Simulation summary

| Formula | Space group | Theory | Electron eff. mass (ab plane) [m_e] | Electron effective mass along c [m_e] |
|---|---|---|---|---|
| Li2ZnC2O6 | R-3, #148 | DFT (r2SCAN) | 0.80 | 0.92 |